Simulation summary

Compound & Space group & Theory & Result & measured \\
\hline
Ba$_3$Fe$_4$CrO$_{12}$ & No. 5 & r²SCAN+U & calculated density 4.47 g/cm^3; energy relative to competing phases 9 meV per atom & - \\
PaHfS$_4$ & No. 12 & r²SCAN+rVV10 & calculated density 6.01 g/cm^3; energy relative to competing phases 112 meV per atom; atomisation energy per atom 6.07 eV per atom; density of states at the Fermi energy 0.42 per eV per atom & - \\
K4Fe3Cl12 & I4/mmm & r²SCAN+U+rVV10 & calculated density 2.64 g/cm^3; energy relative to competing phases 20 meV per atom & - \\
Cs$_3$Au$_3$As$_2$ & No. 166 & GGA-PBE & calculated density 6.67 g/cm^3; energy relative to competing phases -129 meV per atom; atomisation energy per atom 2.67 eV per atom & - \\
Ta3IrB6 & Amm2 & GGA-PBE & calculated density 13.43 g/cm^3; atomisation energy per atom 7.50 eV per atom; density of states at the Fermi energy 0.24 per eV per atom & - \\
LaAcNiO$_4$ & No. 36 & r²SCAN & calculated density 8.24 g/cm^3; atomisation energy per atom 6.30 eV per atom & - \\
Li$_6$Ni$_{13}$Si$_6$O$_{32}$ & No. 12 & r²SCAN+U & calculated density 4.81 g/cm^3; density of states at the Fermi energy 0.30 per eV per atom & - \\
Li2(IO3)2(O2) & P1 & r²SCAN & calculated density 3.58 g/cm^3; energy relative to competing phases 82 meV per atom; atomisation energy per atom 3.12 eV per atom & - \\
Ba$_3$V$_2$O$_7$ & No. 139 & r²SCAN+U+rVV10 & calculated density 6.24 g/cm^3; energy relative to competing phases 27 meV per atom & - \\
BiSb$_3$Te$_6$ & No. 160 & r²SCAN+D4 & calculated density 6.60 g/cm^3; energy relative to competing phases -2 meV per atom & - \\
La$_2$LuAlO$_6$ & No. 12 & r²SCAN & calculated density 7.50 g/cm^3; energy relative to competing phases 56 meV per atom; atomisation energy per atom 6.93 eV per atom & - \\
TiCrAs2 & P-3m1 & r²SCAN & calculated density 6.08 g/cm^3; energy relative to competing phases -2 meV per atom; atomisation energy per atom 4.21 eV per atom; density of states at the Fermi energy 0.36 per eV per atom & - \\
rubidium hexafluororuthenate(V) & No. 148 & r²SCAN & calculated density 3.98 g/cm^3; atomisation energy per atom 3.94 eV per atom & - \\
LiTbPd$_6$ & No. 225 & r²SCAN & calculated density 10.44 g/cm^3; energy relative to competing phases 73 meV per atom; density of states at the Fermi energy 0.76 per eV per atom & - \\
lutetium oxide chloride & No. 129 & r²SCAN+rVV10 & calculated density 7.89 g/cm^3; energy relative to competing phases 47 meV per atom; atomisation energy per atom 6.28 eV per atom & - \\
LiCuO2 & C2/m & GGA-PBE & calculated density 4.33 g/cm^3; energy relative to competing phases -22 meV per atom; atomisation energy per atom 3.93 eV per atom & - \\
KLi2Bi & Fm-3m & r²SCAN+rVV10 & calculated density 4.48 g/cm^3; energy relative to competing phases 46 meV per atom; atomisation energy per atom 2.23 eV per atom & - \\
Ta$_2$NbS$_6$ & No. 162 & r²SCAN+rVV10 & calculated density 6.13 g/cm^3; energy relative to competing phases 28 meV per atom; atomisation energy per atom 5.85 eV per atom; density of states at the Fermi energy 0.56 per eV per atom & - \\
KMnCl3 & Pnma & r²SCAN & calculated density 2.72 g/cm^3; energy relative to competing phases -16 meV per atom; atomisation energy per atom 3.50 eV per atom & KMnCl3 (tetragonal perovskite): density = 2.67 g/cm³ (flotation in toluene) \\
K$_2$CoMnS$_4$ & No. 13 & r²SCAN & calculated density 2.72 g/cm^3; energy relative to competing phases 15 meV per atom; atomisation energy per atom 3.69 eV per atom & - \\
hexagonal InGaO3 & P63/mmc & r²SCAN & calculated density 6.71 g/cm^3; energy relative to competing phases -2 meV per atom; atomisation energy per atom 4.72 eV per atom & - \\
Mn₂CrRuO₆ & R3 & r²SCAN+U & calculated density 5.58 g/cm^3; energy relative to competing phases 43 meV per atom & - \\
discandium trisulfide & No. 70 & r²SCAN & calculated density 2.89 g/cm^3; energy relative to competing phases -126 meV per atom; atomisation energy per atom 5.58 eV per atom & density = 2.91 g/cm³, cohesive energy = 5.71 eV per atom (heats of formation) \\
CsMnSe$_2$ & No. 119 & r²SCAN+rVV10 & calculated density 4.82 g/cm^3; energy relative to competing phases 149 meV per atom; atomisation energy per atom 3.40 eV per atom; density of states at the Fermi energy 0.47 per eV per atom & - \\